Computed values

DD-PBE0 on HSE06 geometries gives a complex of a copper-for-zinc substitution and an oxygen monovacancy in zincite (ZnO) (charge 0, spin 1/2, about Cs symmetry, nucleus: Cu with 3 O at 1.91 to 1.95 Å, part of the defect and with the most spin) (remark: transition-metal guests' couplings missed their lab check; this charge is never the stable one; the orbital term is left out, and may be large) a ⁶³Cu anisotropic hyperfine constant b (A∥ = a + 2b) of -264 MHz.